Computed values

r²SCAN run on tetragonal Ti5Te4 (titanium telluride) (space group #87) finished: photon-energy span of the hyperbolic band = 0.00 eV, CIELAB chroma = 6, CIELAB lightness = 70, colour coordinate a* = 1, CIE 1976 colour parameter b* = 6, smallest principal plasma frequency ħω_p = 2.04 eV
r²SCAN run on cubic LiMgNiGe (lithium magnesium nickel germanide) (space group #216) finished: photon-energy span of the hyperbolic band = 0.00 eV, CIELAB chroma = 35, CIELAB lightness = 56, colour coordinate a* = 21, CIE 1976 colour parameter b* = -28, smallest principal plasma frequency ħω_p = 6.00 eV
r2SCAN+rVV10 run on trigonal As1 Ba2 C6 (space group #164) finished: photon-energy span of the hyperbolic band = 0.79 eV, CIELAB chroma = 16, CIELAB lightness = 49, colour coordinate a* = 14, CIE 1976 colour parameter b* = -6, smallest principal plasma frequency ħω_p = 1.50 eV
r2SCAN+rVV10 run on CeMg2Si2-type BaPd2As2 finished: photon-energy span of the hyperbolic band = 0.00 eV, CIELAB chroma = 6, CIELAB lightness = 69, colour coordinate a* = -1, CIE 1976 colour parameter b* = 6, smallest principal plasma frequency ħω_p = 3.32 eV
r²SCAN run on RhAs (space group Pnma) finished: photon-energy span of the hyperbolic band = 0.00 eV, CIELAB chroma = 3, CIELAB lightness = 77, colour coordinate a* = 0.00, CIE 1976 colour parameter b* = 3, smallest principal plasma frequency ħω_p = 2.52 eV
r²SCAN run on orthorhombic PbPd4Te3 (lead palladium telluride) (space group #44) finished: photon-energy span of the hyperbolic band = 0.00 eV, CIELAB chroma = 7, CIELAB lightness = 82, colour coordinate a* = 0.00, CIE 1976 colour parameter b* = 7, smallest principal plasma frequency ħω_p = 3.93 eV
r²SCAN run on tetragonal Mg4Cd2In2Te (magnesium cadmium indium telluride) (space group #139) finished: photon-energy span of the hyperbolic band = 0.00 eV, CIELAB chroma = 3, CIELAB lightness = 93, colour coordinate a* = -2, CIE 1976 colour parameter b* = 3, smallest principal plasma frequency ħω_p = 4.38 eV
r²SCAN run on tetragonal Ta22Cd5C22 (tantalum cadmium carbide) (space group #139) finished: photon-energy span of the hyperbolic band = 0.00 eV, CIELAB chroma = 16, CIELAB lightness = 87, colour coordinate a* = -3, CIE 1976 colour parameter b* = 16, smallest principal plasma frequency ħω_p = 2.57 eV
r2SCAN+rVV10 run on tetragonal BaNbN2 (barium niobium nitride) (space group #129) finished: photon-energy span of the hyperbolic band = 0.00 eV, CIELAB chroma = 40, CIELAB lightness = 63, colour coordinate a* = 13, CIE 1976 colour parameter b* = 38, smallest principal plasma frequency ħω_p = 3.25 eV
r²SCAN run on NbSe3 (space group P21/m) finished: photon-energy span of the hyperbolic band = 0.73 eV, CIELAB chroma = 10, CIELAB lightness = 64, colour coordinate a* = 10, CIE 1976 colour parameter b* = -3, smallest principal plasma frequency ħω_p = 1.40 eV
r2SCAN+rVV10 run on hexagonal KIn2C4 (potassium indium carbide) (space group #191) finished: photon-energy span of the hyperbolic band = 0.46 eV, CIELAB chroma = 11, CIELAB lightness = 73, colour coordinate a* = -1, CIE 1976 colour parameter b* = -11, smallest principal plasma frequency ħω_p = 0.26 eV
r2SCAN+rVV10 run on rhombohedral H1 I1 Lu1 (space group #166) finished: photon-energy span of the hyperbolic band = 0.00 eV, CIELAB chroma = 10, CIELAB lightness = 62, colour coordinate a* = -5, CIE 1976 colour parameter b* = -9, solar absorptance of a flat surface = 72 %
r²SCAN run on SrCaAu2 (space group Fm-3m) finished: photon-energy span of the hyperbolic band = 0.00 eV, CIELAB chroma = 25, CIELAB lightness = 69, colour coordinate a* = 21, CIE 1976 colour parameter b* = 13, smallest principal plasma frequency ħω_p = 6.12 eV
r²SCAN run on tetragonal SrNi2As2 (strontium nickel arsenide) (space group #139) finished: photon-energy span of the hyperbolic band = 0.00 eV, CIELAB chroma = 18, CIELAB lightness = 71, colour coordinate a* = 7, CIE 1976 colour parameter b* = 16, smallest principal plasma frequency ħω_p = 3.23 eV
r2SCAN+rVV10 run on tetragonal Na-In-Sn compound Na2InSn (space group #123) finished: photon-energy span of the hyperbolic band = 0.95 eV, CIELAB chroma = 4, CIELAB lightness = 86, colour coordinate a* = -1, CIE 1976 colour parameter b* = -4, smallest principal plasma frequency ħω_p = 4.87 eV
r2SCAN+rVV10 run on trigonal K-Ba-Pt compound K2Ba2Pt (space group #156) finished: photon-energy span of the hyperbolic band = 0.00 eV, CIELAB chroma = 31, CIELAB lightness = 66, colour coordinate a* = 11, CIE 1976 colour parameter b* = 29, smallest principal plasma frequency ħω_p = 2.01 eV